DFT results

Sc<sub>2</sub>HfNiCu<sub>2</sub>Al<sub>3</sub> (010) surface (Amm2, #38), 12.0 Å film by HISS → N(E) within ~0.2 eV of E<sub>F</sub> 0.421 states/eV per atom
LiBSe<sub>2</sub> (I-42d, #122) by r2SCAN → theoretical band gap 2.43 eV
Sc2CrO6 (I-42m) by PBEsol → mean atomic volume 11.4 Å^3/atom
IrAl<sub>3</sub> (P6<sub>3</sub>/mmc, #194), Hf substituting for Ir (Hf<sub>Ir</sub>), 25% Hf by HSE06 → N(E) within ~0.4 eV of E<sub>F</sub> 0.221 states/eV per atom
ZrTi<sub>2</sub>SiO<sub>8</sub> (Cmmm, #65), neutral O monovacancy (V<sub>O</sub>) (next to 1 Si and 2 Ti), 48-atom cell, from the pure elements by MACE-MPA-0+D3(BJ) (machine-learned potential) → energy of formation 3.40 eV
ordered Cu2CdGeSe0.5S0.5Te3 (Cm) by MACE-MPA-0 (machine-learned potential) → isotropic shear modulus μ (Hill approximation) 16.58 GPa, isotropic Young's modulus in the Voigt–Reuss–Hill (VRH) scheme 44.23 GPa, ω<sub>max</sub>(Γ) of the simulation cell 271.6 cm⁻¹, mixing energy relative to Cu<sub>2</sub>CdGeSeTe<sub>3</sub> and Cu<sub>2</sub>CdGeSTe<sub>3</sub> in the Cm structure 0.391 meV per atom, Hill-averaged Poisson ratio 0.334, longitudinal sound speed in the polycrystalline material 3.445 km s⁻¹
Hf<sub>2</sub>Zr<sub>3</sub>N<sub>4</sub> (P-3m1, #164) by MACE-MPA-0 (machine-learned potential) → formation energy per atom -1.61 eV atom⁻¹
CsPb2F5 (I4/mmm), (100) surface, 11.8 Å film by HSE06 (remark: doubtful: the cell's symmetry or starting geometry may have kept it from a lower structure) → theoretical band gap 4.72 eV
SrNi<sub>2</sub>Ge (11-20) surface (R-3m, #166), 8.2 Å film by PBEsol → work function 3.56 eV
gallium-III (101) surface, 9.5 Å film by r2SCAN (remark: doubtful) → N(E) within ~0.2 eV of E<sub>F</sub> 0.267 states/eV per atom
SrMg<sub>2</sub>AuGa (I4mm, #107), neutral antisite Au on the Ga sublattice (Au<sub>Ga</sub>), 25-atom cell by r2SCAN → N(E) within ~0.4 eV of E<sub>F</sub> 0.508 states/eV per atom
MoPt<sub>2</sub>SiGe<sub>2</sub> (Pmc2<sub>1</sub>, #26) by r2SCAN+rVV10+SOC (remark: doubtful: it includes the strain energy of another functional's geometry) → formation energy per atom -0.46 eV atom⁻¹
manganese aluminum (100) surface (Pmma, #51), 21.3 Å film by HSE06 (remark: doubtful: it includes the strain energy of another functional's geometry) → γ<sub>surf</sub> 1.24 J/m²
Hf8C4N (R-3m), Zr substituting for Hf (3-fold site), 1 in 16 by r2SCAN+SOC (remark: doubtful: it includes the strain energy of another functional's geometry) → ΔE<sub>sub</sub> 0.04 eV
NbPt<sub>4</sub>Pd<sub>2</sub>, (110) slab, about 11 Å thick (on the ordered crystal's own axes), with Au for the outermost Pd by r2SCAN-L → work function 5.10 eV
WMoS<sub>3</sub>Se (Cm, #8), two-dimensional crystal, 2 layers by HSE06+D3(BJ) (remark: doubtful) → EA 4.65 eV
Ti<sub>3</sub>Pd<sub>2</sub> (110) surface (P4/mmm, #123), 8.0 Å film by PBEsol → N(E) within ~0.2 eV of E<sub>F</sub> 1.340 states/eV per atom, spin polarization near E<sub>F</sub> 0.30 %
Zr<sub>2</sub>NiCu (001) surface (P2<sub>1</sub>/m, #11), 11.9 Å film by vdW-DF3-opt1 → N(E) within ~0.2 eV of E<sub>F</sub> 1.052 states/eV per atom
Y<sub>4</sub>AsP<sub>2</sub> (P2<sub>1</sub>/m, #11), neutral antisite As on the P sublattice (As<sub>P</sub>), 28-atom cell by HSE06 → N(E) within ~0.4 eV of E<sub>F</sub> 0.452 states/eV per atom
MgYLuNi<sub>9</sub> (R3m, #160) by PBEsol → mean atomic volume 13.2 Å^3/atom
BaIrIn2 (R3m) by PBEsol → formation energy per atom -0.28 eV atom⁻¹
Mg5Ag4Cu (P4/mmm), Zn substituting for Ag (8-fold site), 1 in 16 by r2SCAN → cell length a 3.218 Å, lattice parameter c 16.82 Å, doped-site bond distance d<sub>avg</sub>, averaged over the 8 nearest neighbours 2.850 Å, relative variation of the volume per atom -0.250 %
TaGe (F-43m, #216) by LDA → N(E) within ~0.4 eV of E<sub>F</sub> 0.850 states/eV per atom
Ir2Rh (Immm), Co substituting for Rh, 1 in 9 by r2SCAN → N(E) within ~0.4 eV of E<sub>F</sub> 0.994 states/eV per atom, spin polarization near E<sub>F</sub> 4.35 %, largest local magnetic moment (spin contribution) 1.946 μ_B